Compound & Space group & Case & Functional & Electronic permittivity with the gap widened to HSE06's & Static permittivity with the gap widened to HSE06's \\
\hline
HgBeTe2 & I-42d & carriers: electrons & PBEsol, with the gap widened to HSE06's & 9.0 & 13.7 \\